When P diffusion into the stepped Ir(211) surface (starting at the energetically preferred surface site and ending at the preferred site in the first 2.15 Å below the surface, 1.4 P atoms/nm²) is calculated with rev-vdW-DF2 + harmonic transition-state theory (remark: not checked against measurements; the saddle leads to a state with a displaced host atom), the log₁₀ rate constant (s⁻¹) at 200 °C is -18.2, the log₁₀ rate constant (s⁻¹) at 300 °C is -12.8 and the log₁₀ rate constant (s⁻¹) at 400 °C is -9.1.
When F penetration into Cu(110) (1.8 fluorine atoms per square nanometre, from its most stable site on the surface to its most stable site 2.15 to 4.3 Å down) is calculated with r²SCAN+rVV10 + harmonic transition-state theory on rescaled rev-vdW-DF2 geometries and vibrations (remark: not checked against measurements; has an imaginary mode, so a lower structure may lie near; a whole plane shifted sideways, so it may depend on the slab's size; the saddle leads to a state with a displaced host atom), the log₁₀ rate constant (s⁻¹) at 200 °C is -24.6, the log₁₀ rate constant (s⁻¹) at 300 °C is -18.1 and the log₁₀ rate constant (s⁻¹) at 400 °C is -13.5.